Calculated properties

According to GGA-PBEsol, Ga2S2Se (Cc) has a static dielectric constant of 10.8.
According to r²SCAN, CdSrS2O8 (#148) (on the lattice of SrMgS2O8) has a static dielectric constant of 7.8.
At the r²SCAN level, Li3Ti3Ir3Sn2Si (Imm2) shows a static dielectric constant of 30.1.
According to r²SCAN, NaBiTe2 (R-3m) has a static dielectric constant of 45.6.
According to r²SCAN, Zn3MgTe4 (#6) has a static dielectric constant of 9.6.
At the SOGGA level, LiInS2 (P3m1) shows a static dielectric constant of 14.1.
At the GGA-PBEsol level, Ag3PS4 (Pmn21) (+1% biaxial strain in the (100) plane) (remark: doubtful) shows a static dielectric constant of 10.2.
According to GGA-PBEsol, Sr2Ca2AsS2Cl (Imm2) (remark: doubtful) has a static dielectric constant of 14.3.
According to GGA-PBEsol, ZnCaBaTe3 (#63) (+4.5% shear strain between [001] and [100]) has a static dielectric constant of 14.8.
At the r²SCAN level, NaAlSe2 (I-42d) shows a static dielectric constant of 7.5.
According to GGA-PBEsol, KAcSe2 (#166) has a static dielectric constant of 11.9.
According to r2SCAN+D3(BJ)-ATM, Ga2Ca3O6 (#139) has a static dielectric constant of 31.0.